DFT results

reaction SiH3SiH2* → SiH3* + SiH2* on Si-terminated IrSi(011) (axes b < a < c) by rev-vdW-DF2 (remark: further bonds break past the saddle) -> r‡(Si–Si), breaking bond 3.42 angstrom, magnitude of the TS imaginary frequency with the slab atoms held fixed 111 cm-1, net atomic Bader charges summed over the adsorbate in the transition state 0.68 e, ZPE(TS) − ZPE(reactant state) -0.04 eV